First-principles data

rhombohedral La3RuIn [R3c], point defect Ag_In, substituted fraction x = 1/6 by HSEsol -> DOS within ~0.4 eV of EF 0.607 states/eV per atom
rhombohedral Hf2Ti2C3N [R-3m], point defect Vac_N^{0}, 32-atom cell, chemical potentials of the pure elements by PET-OMAD-S (machine-learned potential) -> defect formation energy 3.21 eV
orthorhombic K2CuNbS4 [Fddd], point defect Zn_Cu, substituted fraction x = 1/4 by GGA-PBEsol -> substitution energy E_sub 0.97 eV
GaAl3PAs3 [P3m1], neutral Al vacancy (next to 4 As), 32-atom cell by PBEsol+D3 -> cell spin magnetic moment 1.096 Bohr magnetons, largest on-site spin moment 0.159 Bohr magnetons
(10-10)-oriented hexagonal ZrPo surface [P6_3/mmc], 13.0 Å slab by r²SCAN -> mean nearest-neighbour (NN) spacing 3.023 Å, distance between the top and bottom atomic planes of the slab 13.29 Å, shortest interatomic distance 3.001 Å
Li2RuSnO6 [Pnn2], (100) surface, 9.8 Å film by r²SCAN -> ionization energy 6.20 eV
(100)-oriented orthorhombic Ga5NAs4 surface [Imm2], 3.8 Å slab by GGA-PBEsol -> ionization energy 5.57 eV
monoclinic Cs2Al2P2S [C2/m], point defect Vac_S^{0}, 35-atom cell, chemical potentials of the pure elements by r2SCAN+rVV10 -> defect formation energy 3.89 eV
hexagonal Zr3Ti3GeSi2 [P-62m] by GGA-PBEsol -> DOS within ~0.2 eV of EF 0.675 states/eV per atom, shear modulus (VRH average) 87.27 GPa, Hill-averaged Young's modulus 218.1 GPa, stiffness matrix element C11 263.6 GPa, stiffness matrix element C12 78.82 GPa, stiffness matrix element C13 106.3 GPa
orthorhombic Hf2Au8Zn [Immm] by GGA-PBEsol -> DOS within ~0.4 eV of EF 0.309 states/eV per atom
In3AlSb4 [Pm], neutral Al vacancy, 32-atom cell by HSE -> calculated gap between the highest occupied and lowest unoccupied levels 0.000 eV
(110)-oriented tetragonal MgTaRh2 surface [P4/mmm], 10.7 Å slab by GGA-PBEsol -> E_vac − EF 4.49 eV
Rb2AgCoCl6 [Fm-3m], O substituting for Cl, 1 in 24 by GGA-PBEsol -> cell spin magnetic moment 3 Bohr magnetons, largest on-site spin moment 1.831 Bohr magnetons
(001)-oriented tetragonal Ag8Sn surface [I4/mmm], 4.1 Å slab by LDA (remark: doubtful) -> E_vac − EF 4.67 eV
rhombohedral TaIrCoAl [R3m], point defect Zn_Al, substituted fraction x = 1/8 by r²SCAN -> substitution energy E_sub 1.38 eV
(101)-oriented tetragonal MgPd5Ag4 surface [P4/mmm], 9.3 Å slab by r2SCAN+rVV10 -> E_surf 1.76 J/m^2
orthorhombic TiTaRu2 [Cmmm], point defect Vac_Ta^{0} (next to 8 Ru, 4 Ta and 2 Ti), calculated in a cell of 24 atoms by rev-vdW-DF2 -> DOS within ~0.4 eV of EF 0.479 states/eV per atom
Ti2NbCN2 [I4mm] by optPBE-vdW -> DOS within ~0.4 eV of EF 0.360 states/eV per atom
MgAgBi [F-43m], (110) surface, 11.7 Å film by LDA -> E_vac − EF 4.33 eV
rhombohedral Al4Hf2ZrC6 [R3m], point defect N_C (site 2 of 6), substituted fraction x = 1/24 by HSE (remark: doubtful: it includes the strain energy of another functional's geometry) -> substitution energy E_sub -3.54 eV
triclinic AgAuS2 [P-1], point defect Cu_Ag, substituted fraction x = 1/9 by HSE -> calculated widest DOS gap near the Fermi level EF 0.638 eV, calculated gap between the highest occupied and lowest unoccupied levels 0.638 eV
tetragonal InGaPSb [P-4m2], point defect Ge_Sb (next to 4 Ga), substituted fraction x = 1/8 by r²SCAN -> a-axis lattice constant 4.202 Å, c-axis length 12.14 Å, mean distance between the dopant and its 4 nearest neighbours 2.444 Å, lattice volume change on a per-atom basis -1.544 %
tetragonal AgAu3In8 [P422] by LDA -> formation energy from the elements -0.16 eV atom⁻¹
orthorhombic NiCu3O6 [Cmmm], point defect N_O (4-fold site), substituted fraction x = 1/18 by HSE (remark: doubtful: it includes the strain energy of another functional's geometry) -> substitution energy E_sub 4.62 eV